Sc2GaAl (Amm2) was studied in r²SCAN, where its density equals 3.92 g/cm^3, its formation energy with respect to competing phases equals 51 meV atom⁻¹, its E_coh equals 4.17 eV atom⁻¹ and its total DOS at the Fermi energy equals 0.62 per eV per atom.
Al4GaCo4Mn (R-3m) was studied in r²SCAN, where its density equals 6.51 g/cm^3, its formation energy with respect to competing phases equals 97 meV atom⁻¹, its E_coh equals 4.31 eV atom⁻¹ and its total DOS at the Fermi energy equals 0.25 per eV per atom.
Within HSE, Tl3AsTe3 (R3m) is found to have a theoretical E_g of 0.73 eV.
Zr2Cd4O (P-3m1) was studied in r²SCAN, where its shear modulus equals 35 GPa and its tensile modulus equals 91 GPa.